DFT results

## diamond cubic silicon (Fd-3m), Au$_{Si}$-Sb$_{Si}$, charge +1, spin 1/2, about Cs symmetry, nucleus: Si with 3 Si at 2.32 to 2.35 Å and 1 Au at 2.42 Å, with the most spin
HSE06 results
remark: the ground state is unsure; the isotropic part lacks core polarization
²⁹Si isotropic hf coupling (A$_{xx}$ + A$_{yy}$ + A$_{zz}$)/3: -86.3 MHz
²⁹Si anisotropic hyperfine parameter b (with A∥ = a + 2b): -34.0 MHz

## hafnon (hafnium orthosilicate), vanadium substitutional on hafnium, charge 0, spin 1/2, about D2d symmetry, nucleus: Si with 4 O at 1.63 Å, 3.55 Å from the atom with the most spin, mean of 4 alike
PBEsol on HSE06 geometries results
remark: the isotropic part lacks core polarization
²⁹Si isotropic hf coupling (A$_{xx}$ + A$_{yy}$ + A$_{zz}$)/3: 1.55 MHz
²⁹Si anisotropic hyperfine parameter b (with A∥ = a + 2b): 0.24 MHz

## zinc-blende SiGe, Co$_{Si}$, an ordered alloy, charge 0, spin 1/2, about C3v symmetry, nucleus: Si with 4 Ge at 2.40 to 2.41 Å, 3.89 Å from the atom with the most spin, mean of 6 alike
DD-PBE0 on HSE06 geometries results
remark: may be spin-contaminated; the isotropic part lacks core polarization
²⁹Si isotropic hf coupling (A$_{xx}$ + A$_{yy}$ + A$_{zz}$)/3: -0.30 MHz
²⁹Si anisotropic hyperfine parameter b (with A∥ = a + 2b): 1.75 MHz

## 4H-silicon carbide, O$_{C}$-S$_{C}$, 4H polytype, charge +1, spin 1/2, on the hexagonal site of C and the hexagonal site of C, about C1 symmetry, nucleus: Si with 1 O at 1.81 Å and 3 C at 1.84 to 1.87 Å, with the most spin
PBEsol on HSE06 geometries results
remark: probably depends on the cell's size; sensitive to the k-mesh; rough, as it's sensitive to the k-mesh; the isotropic part lacks core polarization
²⁹Si isotropic hf coupling (A$_{xx}$ + A$_{yy}$ + A$_{zz}$)/3: -12.3 MHz
²⁹Si anisotropic hyperfine parameter b (with A∥ = a + 2b): -9.63 MHz

## beta-Si3N4 (P63/m), B on Si's site next to Ge on Si's site, charge 0, spin 1/2, about Cs symmetry, nucleus: Si with 4 N at 1.73 to 1.76 Å, 3.22 Å from the atom with the most spin, mean of 2 alike
HSE06 results
remark: the isotropic part lacks core polarization
²⁹Si isotropic hf coupling (A$_{xx}$ + A$_{yy}$ + A$_{zz}$)/3: 4.48 MHz
²⁹Si anisotropic hyperfine parameter b (with A∥ = a + 2b): -0.56 MHz

## alpha-quartz silicon dioxide (P3$_2$21), Ga$_{Si}$-Ge$_{Si}$, charge 0, spin 1/2, about C1 symmetry, nucleus: Si with 4 O at 1.60 to 1.62 Å, 3.97 Å from the atom with the most spin
DD-PBE0 on HSE06 geometries results
remark: HSE06, which gave the structure, may spread the hole too far; the isotropic part lacks core polarization
²⁹Si isotropic hf coupling (A$_{xx}$ + A$_{yy}$ + A$_{zz}$)/3: 0.69 MHz
²⁹Si anisotropic hyperfine parameter b (with A∥ = a + 2b): -0.31 MHz

## disilicon dinitride oxide (Cmc2$_1$), Cr$_{Si}$, charge 0, spin 1, about C1 symmetry, nucleus: Si with 1 O at 1.62 Å and 3 N at 1.71 to 1.73 Å, 2.98 Å from the atom with the most spin, mean of 3 alike
r2SCAN on HSE06 geometries results
remark: the isotropic part lacks core polarization
²⁹Si isotropic hf coupling (A$_{xx}$ + A$_{yy}$ + A$_{zz}$)/3: -11.8 MHz
²⁹Si anisotropic hyperfine parameter b (with A∥ = a + 2b): -1.02 MHz